Computed values

Eu3GaP3 (Cmce) by r2SCAN+rVV10 => interband contribution to ε2 at 0.5 eV 19, interband contribution to ε2 at 0.75 eV 13, interband contribution to ε2 at 1 eV 8.7, interband contribution to ε2 at 1.25 eV 6.4, interband contribution to ε2 at 1.5 eV 5.1, interband contribution to ε2 at 2 eV 5.2